First-principles data

tetragonal SrCrO3 / r2SCAN+U / log moment slope with log volume 0.84 / hydrostatic bulk modulus 188 GPa; vs experimental value: SrCrO3 (perovskite, Pm-3m): bulk modulus 178 GPa (298 K, high-pressure x-ray diffraction)
RbCu2Sc3Te6 in C2/m, no. 12 / r2SCAN+rVV10 / electron mass (at 4° from a) 0.37 m_e / electron mass (along b) 0.76 m_e / electron mass (at 4° from the normal to the ab plane) 2.4 m_e
Sc3Hf2Cu3 in Immm / r2SCAN / unscreened plasma energy of free electrons 3.46 eV / least unscreened plasma energy over polarisations 2.83 eV / lowest plasmon 14.45 eV / plasmonic quality −ε1/ε2 at 633 nm 0.19 / sunlight absorbed by an opaque piece 42 % / daylight through a 10 nm film 33 %
Rb2Pd4U6S17 in P4/mnc, no. 128 / r2SCAN / computed band gap 0.23 eV